ωB97M-V//r²SCAN+rVV10 predicts that HfI4 adsorbed on a full inhibitor layer of bis(dimethylamino)dimethylsilane (bound by SiMe2(NMe2)2 + H* → SiC4H12N* + C2H7N; 2.1 per nm²) on amorphous SiO2 with 4.1 OH per nm² (1.45 nm² cell) (remark: not checked against measurements; one patch of a glass that a learned potential made; the slab has a lower form) has an adsorption energy for molecular (undissociated) adsorption, negative if favourable of -1.13 eV.